DFT results

## rutile (TiO$_{2}$), Ti vacancy (V$_{Ti}$), charge 0, spin 1, about C1 symmetry, nucleus: Ti with 6 O at 1.80 to 2.06 Å, 4.04 Å from the atom with the most spin
HSE results
remark: the state is in doubt; the sign means little, as η is near 1
C$_{Q}$(⁴⁷Ti): -23.4 MHz
asymmetry parameter of the electric-field-gradient (EFG) tensor: 0.93